Q: What does r2SCAN give for a Ga atom (bonded to 4 O; 3.43 Å from the defect) at an O vacancy holding two H (charge +2; as one H on metal and a hydroxyl; the missing O was bonded to 1 In, 2 Ga and 1 Zn; nearest metals Ga at 1.8 Å, Ga at 2.3 Å, In at 2.4 Å, Zn at 2.8 Å and Ga at 3.4 Å) in a-InGaZnO (In:Ga:Zn = 2:3:1) (remark: such values missed their lab check; a learned potential made the glass)?
A: The ⁷¹Ga quadrupolar coupling constant C_Q is -12.8 MHz and the η$_Q$ is 0.19.

Task: estimate the binary-encounter-Bethe (BEB) theory on G0W0 levels//ωB97X-D3(BJ) result for gaseous Sn(OH)2 (name: dihydroxotin) (remark: not checked against measurements).
Answer: Maxwellian electron-impact ionization rate coefficient at T$_e$ = 2 eV 2.2e-16 m³/s, Maxwellian electron-impact ionization rate coefficient at T$_e$ = 3 eV 1.8e-15 m³/s, Maxwellian electron-impact ionization rate coefficient at T$_e$ = 5 eV 1.2e-14 m³/s and Maxwellian electron-impact ionization rate coefficient at T$_e$ = 10 eV 5.8e-14 m³/s

Q: What does one-shot HSE06 on r2SCAN+rVV10 orbitals and geometries give for a free-standing (010) film of 6 cation layers cut from polar orthorhombic (Pca21) HfO2 (polar axis c, 2×1 cell, bare, doped with 2 Y for Hf and 1 O vacancy per 53 Å² cell, dopants in the second cation layer at the face with the higher vacuum level before doping) (remark: not checked against measurements)?
A: The energy of solution of cubic bixbyite Y$_2$O$_3$ with formation of monoclinic HfO$_2$ is -0.267 eV per Y.

Q: What does r2SCAN+rVV10 give for layered hexagonal (held flat) GaN with Be on 4.17% of the cation sites and Hf on 4.17% of the cation sites (stress-free, one quasi-random Ga44Be2Hf2N48 cell)?
A: The effective coordination number (ECN) of Ga is 3.5, the mean bond length around Ga is 1.935 Å, the effective coordination number (ECN) of Be is 3.0, the mean bond length around Be is 1.746 Å, the effective coordination number (ECN) of Hf is 4.3 and the mean bond length around Hf is 2.063 Å.

Task: estimate the HSE06 result for vacant O site near the boundary between non-crystalline La$_2$O$_3$ and non-crystalline SiO$_2$ (depth 2.2 Å from interface 2 into amorphous La$_2$O$_3$, site bonded to 4 La, E$_F$ at VBM(a-La$_2$O$_3$), relative to gas-phase O$_2$ molecules) (remark: one site in one model; not converged with the cell's size; a lower structure may be missing; not checked against measurements).
Answer: E$_f$ (q = +2) -1.42 eV

Task: estimate the RPBE on r2SCAN geometries result for the recoil ejection of H from the surface of HF-modified H:Si(100)-(2×1) (3.4 added HF/nm², originally one H per dimer atom) (primary knock-on atom H, 1.92 Å deeper than the outermost atom, 1 H–Si bond to the slab, directed along the normal toward vacuum, 1.18 nm² cell, 0 K) (remark: the same calculation in r2SCAN missed its lab check on differences between elements' cohesive energies).
Answer: energy to remove a neutral H atom to infinity without relaxation 3.34 eV

Task: estimate the r2SCAN+rVV10 result for one Ne atom in ZnSnO$_3$ in the amorphous state (at one cell's bottleneck, in a ring of 4 Sn, 1 Zn and 5 O atoms, centred 1.63 Å from the nearest atom of the undisturbed glass, closest contact Ne to O 2.20 Å) (remark: not checked against measurements; a learned potential made the glass; the energy may include a settling of the glass).
Answer: permeation activation energy E$_P$ (maximum along the most favorable pathway through the glass, measured from the free gas) 2.10 eV and change in the permeation barrier due to zero-point motion 0.04 eV

Q: What does HISS give for P on Si's site next to interstitial O in β-Si3N4 in P63/m (net spin 0 μB at charge +1 and 1 μB at charge 0, in a metastable form at charge 0) (remark: the pair isn't bound at some charges; such values missed their lab check)?
A: The luminescence band width at 0 K for capture of a hole by the defect with charge 0 is 0.85 eV.